Within r²SCAN-D4//ωB97X-D3(BJ), the gas-phase dissociative electron attachment e⁻ + SnHMe3 → SnMe3 + H⁻ (remark: not checked against measurements) is found to have a thermodynamic threshold (T = 0 K) of 2.44 eV.
heavily aluminum-doped ZnO (P63mc, 6.25% of the zinc replaced, 2.6×10²¹ dopant atoms/cm³) (periodic dopants in charge state q = 0, undoped lattice parameters from r2SCAN, w/o SOC) was studied in TASK on r²SCAN geometries (remark: not checked against measurements), where its penetration of the Fermi level into the conduction band of the impurity-free host with as many electrons in a uniform positive background equals 1.741 eV.
Within rev-vdW-DF2//r²SCAN+rVV10, the reaction NH2* + H* → NH3(g) (recombinative desorption) at two neighbouring top atoms (Al-NH2 and Al-H) on otherwise H-covered AlN(0001) (H on three top atoms in four, 1.00 nm² cell) (remark: not checked against measurements; the surface rearranged as it relaxed) is found to have a reaction energy to the separated products of 3.91 eV.
An Al atom (bonded to 4 O at 1.69 to 1.84 Å; 2.3 Å from the defect's centre; 1.8 Å into the amorphous Al2O3 from the interface at the Ga face (0001) of GaN) at an O vacancy (charge +2; 0.8 Å into the amorphous Al2O3 from the interface at the Ga face (0001) of GaN) in a stack of Al2O3 on GaN(0001) was studied in PBEsol ΔSCF on HSE06 geometries (remark: atoms' shifts narrowly missed their lab check; one small model of the interface; the glass has partly ordered; includes a wider rearrangement of the stack; the frozen core made Al's shifts 12% off in test molecules), where its Al 2p BE shift vs. the same atom without the defect equals 0.82 eV, its Al 2p binding-energy shift excluding final-state screening, vs. the same atom with no defect equals 0.75 eV and its screening part of the defect-induced Al 2p core-level shift (same atom, with vs. without the defect) equals 0.07 eV.
the gas-phase dissociative ionization e⁻ + AlMe(tBu) → AlMe + tBu⁺ + 2 e⁻ was studied in r²SCAN-D4//ωB97X-D3(BJ) (remark: not checked against measurements), where its thermodynamic threshold (T = 0 K) equals 8.15 eV.
The etch step ClF3(g) → ClF2 (on 1 O) + F (on 1 Mo) (ClF3 breaking its Cl-F bond) on clean α-MoO<sub>3</sub>(010) surface (1.29 nm² surface cell) was studied in RPBE//r²SCAN+rVV10 (remark: not checked against measurements; the slab may be too thin), where its activation energy from the adsorbed state equals 0.55 eV, its TS energy relative to separated reactants equals 0.86 eV, its E<sub>a</sub>,rev equals 0.02 eV and its overall activation energy, taken as the largest climb from any state to a later one equals 0.86 eV.
Within harmonic transition-state theory on RPBE//rev-vdW-DF2, I loss from SiI<sub>3</sub>OCH(CH<sub>2</sub>N(CH<sub>3</sub>)<sub>2</sub>)(CH<sub>3</sub>)* to give SiI<sub>2</sub>OCH(CH<sub>2</sub>N(CH<sub>3</sub>)<sub>2</sub>)(CH<sub>3</sub>)* + I* on the Ni/Si-terminated (111) facet of NiSi (remark: it probably has a faster way to split) is found to have a log10(k<sub>1</sub>/s⁻¹), forward step, T = 200 °C of 8.8, a log10(k<sub>1</sub>/s⁻¹), forward step, T = 300 °C of 9.6, a log10(k<sub>1</sub>/s⁻¹), forward step, T = 400 °C of 10.1, a base-10 logarithm of the per-site reverse rate constant in s⁻¹ at 300 °C and unit coverages of -1.5 and a log10 of the reactive sticking probability at 300 °C of -11.9.
Within RPBE//rev-vdW-DF2, HN(CH<sub>3</sub>)<sub>2</sub> on the (111) surface of iridium (remark: the same calculation in rev-vdW-DF2 missed its lab check on binding energies) is found to have a harmonic Gibbs free energy of adsorption at 10 Pa and 200 °C of 0.80 eV, a harmonic Gibbs free energy of adsorption at 10 Pa and 300 °C of 1.07 eV and a harmonic Gibbs free energy of adsorption at 10 Pa and 400 °C of 1.33 eV.
Within PBEsol + Boltzmann transport with a constant mean free path, LuB<sub>2</sub>C<sub>2</sub> [P4/mbm] (relaxed using the r2SCAN functional) (remark: not checked against measurements) is found to have an orbital MR (B ⊥ I, Bλ = 100 T nm, three-axis average) of 0.83 %, an orbital MR (B ⊥ I, Bλ = 1000 T nm, three-axis average) of 20 %, an orbital Δρ<sub>∥</sub>/ρ<sub>0</sub> averaged over three axes at Bℓ = 100 T·nm of 0.27 % and an orbital Δρ<sub>∥</sub>/ρ<sub>0</sub> averaged over three axes at Bℓ = 1000 T·nm of 8.9 %.
Within rev-vdW-DF2, the reaction Co(CO)4(g) → Co(s) + 2 C(s) + 2 CO2(g) (remark: this method missed its lab check, putting depositions too far uphill) is found to have a ΔE<sub>el</sub> for the reaction of -2.71 eV, a free energy change of the reaction at 200 °C, 1 bar of each gas of -2.78 eV, a free energy change of the reaction at 300 °C, 1 bar of each gas of -2.80 eV and a free energy change of the reaction at 400 °C, 1 bar of each gas of -2.82 eV.
Within HSE06 on r²SCAN+rVV10 geometries, a free-standing (100) film of 5 cation layers cut from polar orthorhombic (Pca21) ZrO2 (polar axis c, bare) (remark: not checked against measurements; it may have no barrier to the lower form; only metastable; the k-mesh can miss a band edge) is found to have an E<sub>vac</sub> − E<sub>VBM</sub> averaged over both surfaces of 8.30 eV, a depth of the conduction band minimum below the vacuum level, averaged over both faces of 3.21 eV and a calculated electronic band gap (counting any surface states) of 5.10 eV.
Within rev-vdW-DF2, the reaction RhO(cod)* → Rh(cod)* + O* on Rh(211) (cod: 1,5-cyclooctadiene) (remark: this method puts whole depositions too far uphill) is found to have a ΔE<sub>rxn</sub> (species adsorbed separately) of -0.41 eV.
the reaction Co(acac)3(g) + SiH3CH3(g) → CoSi(s) + 13/5 CH2CCHCCH(g) + 3 CO2(g) + 83/10 H2(g) (acac: acetylacetonate) was studied in RPBE//rev-vdW-DF2 (remark: this method missed its lab check, putting depositions too far uphill), where its ΔE<sub>el</sub> for the reaction equals 10.57 eV, its free energy change of the reaction at 200 °C, 1 bar of each gas equals 0.56 eV, its free energy change of the reaction at 300 °C, 1 bar of each gas equals -1.14 eV and its free energy change of the reaction at 400 °C, 1 bar of each gas equals -2.85 eV.
the first transition state in the aqueous cleavage of the Si-Si bond of SiH2(SiH3)-SiH3 (a cluster model of silicon) by F⁻ (1 further explicit water, etchant at 1 mol/L, associative path; at this point: Si-F forms) was studied in ωB97M-V/SMD//B3LYP-D4, where its Wiberg bond order (WBO) of the silicon–silicon bond to the leaving group equals 0.92, its intrinsic atomic orbital partial charge on the central silicon atom equals 0.37 e, its IAO charge q(Si) of the leaving atom equals 0.27 e and its Wiberg bond index of the forming Si–F bond equals 0.15.
The reaction S-H* + HfCl4 → S-HfCl3* + HCl (first ligand exchange) on zinc-blende ZnS(110), with one H2S for each top Zn, a third of them split into SH and H (1.22 nm² surface cell) was studied in transition-state theory on rev-vdW-DF2//r²SCAN+rVV10 (remark: r2SCAN+rVV10 missed its lab check on barriers; the products lie above the transition state), where its log10[k(300 °C)/s⁻¹], starting from the adsorbed state equals 6.9 and its log10[k(400 °C)/s⁻¹], starting from the adsorbed state equals 7.8.
a pair of neutral Br and Ru atoms in vacuum (lowest-energy electronic solution found, vs. two non-interacting atoms) was studied in scalar-relativistic LDA (remark: not checked against measurements), where its interaction energy at a separation of 0.3 Å equals 9497.5 eV, its interaction energy at a separation of 0.35 Å equals 6341.8 eV, its interaction energy at a separation of 0.4 Å equals 4453.0 eV, its interaction energy at a separation of 0.45 Å equals 3210.1 eV, its interaction energy at a separation of 0.5 Å equals 2284.1 eV and its interaction energy at a separation of 0.6 Å equals 1232.4 eV.